SevenNet-l3i5 (machine-learned potential) predicts that KIrS2(11-20) (R3m, rhombohedral) (thickness t = 16.6 Å) has a surface energy of 0.60 J/m2.

DFT-LDA gives the (010) surface of Nb5Mo (Cmmm) (13.7 Å film) (remark: doubtful: it includes the strain energy of another functional's geometry) a surface energy of 2.60 J/m2.

MACE-MPA-0 (machine-learned potential) predicts that MnGe(10-10) (P6/mmm, hexagonal) (thickness t = 7.2 Å) has a surface energy of 1.17 J/m2.

DFT (PBEsol) gives Mg3Ru(100) (I4/mmm, tetragonal) (thickness t = 10.2 Å) (remark: doubtful: the cell's symmetry or starting geometry may have kept it from a lower structure) a surface energy of 1.15 J/m2.

r2SCAN meta-GGA gives BiInO3(001) (Pnma, orthorhombic) (thickness t = 11.2 Å) a surface energy of 0.85 J/m2.

HSE06 hybrid DFT predicts that the (001) surface of TaCuGe (Pnma) (7.4 Å film) (remark: doubtful: it includes the strain energy of another functional's geometry) has a surface energy of 2.12 J/m2.

DFT (PBEsol) predicts that Ag7Cu3(010) (Amm2, orthorhombic) (thickness t = 4.0 Å) has a surface energy of 1.25 J/m2.

PBEsol+D3 predicts that MgZn2Se3(100) (I-4m2, tetragonal) (thickness t = 4.0 Å) (remark: doubtful: it includes the strain energy of another functional's geometry) has a surface energy of 0.58 J/m2.

SevenNet-0 (machine-learned potential) predicts that the (11-20) surface of Ta4Mo3 (R3m) (11.3 Å film) has a surface energy of 2.42 J/m2.

PET-OMAD-S (machine-learned potential) predicts that MoPd5(10-10) (P-62m, hexagonal) (thickness t = 8.3 Å) has a surface energy of 1.92 J/m2.

PET-OMat-S (machine-learned potential) gives Y6Au5Sn(010) (Cmmm, orthorhombic) (thickness t = 15.2 Å) a surface energy of 0.86 J/m2.

PET-MAD-S 1.6 (machine-learned potential) gives VW3CN3(11-20) (P3m1, trigonal) (thickness t = 4.3 Å) a surface energy of 2.92 J/m2.